Calculated properties

Experimentally, GaN (P63mc) has a linear thermal expansion coefficient of 5.59 10⁻⁶/K (hexagonal, in the basal plane) and a linear thermal expansion coefficient of 3.17 10⁻⁶/K (wurtzite, along c). With DFT (r2SCAN), we obtain for wurtzite gallium(III) nitride a linear thermal expansion coefficient αa at 300 K of 4.1 ppm/°C, an αb (300 K) of 4.1 ppm/°C and an αc(300 K) of 3.6 ppm/°C.